compound  symmetry  system  functional  remark  result  measured
AlGaN₂  R3m, #160  +1.6% biaxial strain in the (0001) plane, other dimensions held  M06-HF  doubtful: the k-points may have missed a band edge, or a crossing of bands  calculated band gap 10.15 eV  -
Ba3Sn2S7  I4/mmm  -  r²SCAN  -  crystallographic density Dx 4.500 g cm⁻³; average nearest-neighbour interatomic distance 2.690 Å; lattice parameter along the a axis 5.035 Å; c lattice constant 25.44 Å; mean distance between the tin site and the 6 closest atoms 2.547 Å  Ba3Sn2S7 (monoclinic, P21/c): density 4.21 g/cm³ (calculated from lattice parameters, X-ray)
AlPt₂Zn₂Ga₂  R3̄m, #166  -  r²SCAN  -  density of states within about 0.2 eV of the Fermi energy 0.290 states/eV per atom  -
NbAsP  C2/m  -  PET-OMAD-S (machine-learned potential)  -  formation energy per atom -0.67 eV per atom  -